DFT results

| crystal | system | method | remark | shortest bond length Ni-Al [Å] | longest bond length Ni-Al [Å] | shortest bond length Ni-Ni [Å] | longest bond length Ni-Ni [Å] | bond length Ni-I (to the adsorbate) [Å] |
|---|---|---|---|---|---|---|---|---|
| bare, unpassivated (110) NiAl | surface Ni atom (bonded to 6 Al and 4 Ni, and to I of the adsorbate; 0.2 Å below the adsorbate-free surface's top heavy atom; one of 3 alike) beside reacted TiI4 (split into I3Ti (on Ni) and I (on Al and Ni)), adsorbate coverage of 1.08 per nm² | r²SCAN+rVV10 | other products may be lower | 2.38 | 2.54 | 2.78 | 2.93 | 2.63 |